At the RPBE//rev-vdW-DF2 level, the reaction cyclo[C(CH2CH3)(SiCl)CHCHCHCH]* → cyclo[C(CH2CH3)(Si)CHCHCHCH]* + Cl* on Ni/Si-terminated NiSi(010) (axes b < a < c) (remark: not checked against measurements) shows a reaction energy (each species adsorbed separately) of 0.03 eV.